First-principles data

At the MACE-MPA-0 (machine-learned potential) level, In(Sb)^{×} in InPd6Sb in P4/mmm (pure-element reservoirs, 32-atom supercell) shows a formation energy of -0.2 eV.

According to LDA, a (100) slab of HfIn3Pd4 in I4/mmm (film 11.6 angstroms in thickness) has a DOS within ~0.2 eV of EF of 0.428 states/eV per atom.

At the PBEsol level, the (110) surface of Hf2TiNi in P4/mmm (4.4 Å film) shows a DOS within ~0.2 eV of EF of 1.068 states/eV per atom.

At the r2SCAN level, the (001) surface of HfSn2SiO8 in Immm (10.0 Å film) shows an E_surf of 1.2 J/m^2.

According to r2SCAN, Hg4O8Sr3Zn in R-3m has a formation energy from the elements of -1.6 eV per atom.

According to r2SCAN, a (110) slab of Cu3SbTe4 in Pmn21 (film 11.1 angstroms in thickness) has an E_surf of 0.3 J/m^2.

At the r2SCAN level, Cs(Rb) in AsCuKRb in P21/m (site fraction 1/8) shows a lattice parameter along the a axis of 6.106 Å, a lattice parameter b of 5.955 Å, a c-axis lattice parameter of 6.829 Å, an average bond length at the dopant site (14 nearest neighbors) of 3.715 Å and a change in average atomic volume of 0.776 %.

At the r²SCAN+SOC level, As(Si) in AuIr2Si2 in I4/mmm (site fraction 1/18) shows a DOS within ~0.4 eV of EF of 0.190 states/eV per atom.

At the PBEsol level, Hf3Ir6ScY2 in Immm shows an average volume per atom of 18 A^3/atom.

According to HSE06, P substituting for Se in In2SeS in P-6m2 (12.5% P) (remark: doubtful: the k-mesh, or the interpolation on it, may be too coarse) has a calculated E_gap (HOMO-LUMO) of 0.000 eV and a total spin magnetic moment of the cell of 0.998 μ_B.

At the HSE06 level, Ir(i)^{×} in Al5Cu3Ir2 in C2/m (30 atoms per supercell) shows a DOS within ~0.4 eV of EF of 0.264 states/eV per atom.

According to HSE06, V(Hf)^{×} in HfMo2N4Ti in C2/m (32 atoms per supercell) has a DOS within ~0.4 eV of EF of 0.353 states/eV per atom.

At the r2SCAN level, LaPd4Se2 in P42/mnm shows a lattice parameter along the a axis of 7.823 Å and a c-axis lattice parameter of 4.184 Å.

According to r2SCAN, Hf substituting for Ta in Ta2Nb4Si5 in C2/c (1 in 8) has a lattice parameter along the a axis of 9.475 Å, a lattice parameter b of 16.77 Å, a c-axis lattice parameter of 5.222 Å, an average bond length at the dopant site (8 nearest neighbors) of 2.663 Å and a change in average atomic volume of 0.500 %.

At the PBEsol level, a neutral Sb vacancy (next to 1 Ga and 3 In) in In3GaSb4 in Pmm2 (32-atom cell) shows a calculated E_gap (HOMO-LUMO) of 0.000 eV.

According to PBEsol, V(Hg)^{×} in F6HgMn in R-3 (pure-element reservoirs, 32-atom supercell) has a formation energy of 4.0 eV.

At the r2SCAN level, a (100) slab of InIr in C2/m (film 17.4 angstroms in thickness) (remark: doubtful: the cells may differ in a second way, such as a distortion that only some of them made, so their differences needn't come from the stated change) shows a workfunction of 4.6 eV.

At the r2SCAN level, Al3Sc2Zn in P63/mmc shows a DOS within ~0.4 eV of EF of 0.644 states/eV per atom.

According to r2SCAN, C substituting for B in hR24-WB3 in R-3m (1 in 24) has a DOS within ~0.4 eV of EF of 0.123 states/eV per atom.

At the r2SCAN level, B4ReU in Cmmm shows a calculated E_gap of 0.0 eV.

According to LAK, a neutral Na-on-Li antisite in NaLiBa2H6 in P4/mmm (40-atom cell, from the pure elements) (remark: doubtful: it includes the strain energy of another functional's geometry) has a formation energy of 0.8 eV.

At the BEEF-vdW level, Ni(Co) in CoLaPdSb2 in Cmme (site fraction 1/6) (remark: doubtful: it includes the strain energy of another functional's geometry) shows a ΔE_sub of -0.3 eV.

According to r²SCAN+rVV10, Pb(Sn) in a sheet of Hf2Se6Sn (site fraction 1/4) has an electron affinity χ of 6.0 eV.

According to vdW-DF3-opt2, a neutral F interstitial in GaB4P5 in Imm2 (30-atom cell, from the pure elements) (remark: doubtful: it includes the strain energy of another functional's geometry) has a formation energy of 0.5 eV.

According to r2SCAN, CuIr2Si3Sr2 in Amm2 has a lattice parameter along the a axis of 4.157 Å, a lattice parameter b of 4.247 Å, a c-axis lattice parameter of 17.14 Å, a calculated density of 7.765 g cm⁻³, an avg. NN distance rNN of 2.588 Å and a min. internuclear distance of 2.388 Å.

At the r2SCAN level, orthorhombic SnTi3 shows an average volume per atom of 18 A^3/atom.

According to HSE06, Zn(Pd) (site 4 of 4) in GaPd9Sn2 in P4/mmm (11.1% Zn substitution) has a DOS within ~0.4 eV of EF of 0.221 states/eV per atom.

According to PET-OMat-S (machine-learned potential), Ca substituting for Cu in Cu2CdSiS4 in Pmn21 (1 in 8) has a ΔE_sub of -2.0 eV.

According to HSE06, Al2CuNiPt2Ti2 in P-4m2 has a DOS within ~0.4 eV of EF of 0.398 states/eV per atom.

At the PET-OMat-S (machine-learned potential) level, a (10-10) slab of Au2CuSr in R-3m (film 10.2 angstroms in thickness) shows an E_surf of 0.8 J/m^2.

At the HSE06 level, Hf(La) in La2MgO6Sn in R-3 (site fraction 1/6) shows a calculated widest band gap in the vicinity of the Fermi level of 2.433 eV, a calculated E_gap (HOMO-LUMO) of 1.157 eV, a total spin magnetic moment of the cell of 1 μ_B and a maximum atom-resolved spin moment of 0.351 μ_B.

According to HSE06, Al(Cd) (next to 4 S) in Cd2S3Se2Zn3 in R3m (25% Al substitution) has a calculated E_gap (HOMO-LUMO) of 0.000 eV.